Simulation summary

* C3O2Zr6 (C2/m), neutral Zr monovacancy (site 2 of 2), 33-atom cell, from the pure elements: r²SCAN defect formation energy 3.91 eV
* NiSn2 (Fm-3m), neutral Sn monovacancy, 24-atom cell, Ni-rich: DFT-LDA (remark: doubtful: it includes the strain energy of another functional's geometry) defect formation energy 1.46 eV
* Li4N2Zn (R-3m), neutral Li-on-Zn antisite, 28-atom cell, from the pure elements: SevenNet-l3i5 (machine-learned potential) defect formation energy 0.81 eV
* Ir3Pt (I4/mmm), neutral C interstitial defect, 32-atom cell, Pt-rich: optB86b-vdW (remark: doubtful: it includes the strain energy of another functional's geometry) defect formation energy 2.41 eV
* AlAs2B (R3m), neutral As-on-Al antisite (site 2 of 2), 72-atom cell, from the pure elements: PET-OMat-S (machine-learned potential) defect formation energy 1.84 eV
* Fe15Pd (Pm-3m), neutral Fe monovacancy (site 1 of 4), 32-atom cell, Fe-rich: PET-OMat-S (machine-learned potential) defect formation energy 1.84 eV
* Ni5GeSi (P4/mmm), neutral Ni vacancy (11-fold site), 28-atom cell, from the pure elements: PET-OMat-S (machine-learned potential) defect formation energy 1.19 eV
* InGa5Al2Sb8 (P1), neutral In-on-Al antisite (site 1 of 2), 32-atom cell, from the pure elements: SOGGA (remark: doubtful: it includes the strain energy of another functional's geometry) defect formation energy 0.08 eV
* Al2Co2Ni3 (C2/m), neutral Ni monovacancy (next to 4 Al, 5 Co and 3 Ni), 28-atom cell, from the pure elements: PET-OMat-S (machine-learned potential) defect formation energy 1.66 eV
* In5Mg4Zn (P-1), neutral In monovacancy (next to 4 In, 7 Mg and 1 Zn), 30-atom cell, from the pure elements: HSE (remark: doubtful: it includes the strain energy of another functional's geometry) defect formation energy 0.63 eV
* AlN2Sc (Pm), neutral Al monovacancy (site 4 of 4), 32-atom cell, from the pure elements: WC (remark: doubtful: it includes the strain energy of another functional's geometry) defect formation energy 8.53 eV
* Al6CoRu5 (P4/mmm), neutral Ru monovacancy (site 2 of 3), 24-atom cell, from the pure elements: r2SCAN+SOC defect formation energy 1.64 eV
* Hf5IrNi2 (Fmmm), neutral Ir monovacancy, 32-atom cell, from the pure elements: GGA-PBEsol defect formation energy 4.06 eV
* Se3TeZr2 (C2/m), neutral Te monovacancy, 36-atom cell, from the pure elements: r2SCAN+D3(BJ) defect formation energy 2.51 eV
* AuCsSe2Te (C2/c), neutral Te monovacancy, 30-atom cell, from the pure elements: GGA-PBEsol defect formation energy 0.48 eV
* Ti2Ni-type Hf2Rh, neutral Rh monovacancy, 24-atom cell, Rh-rich: r²SCAN defect formation energy 3.35 eV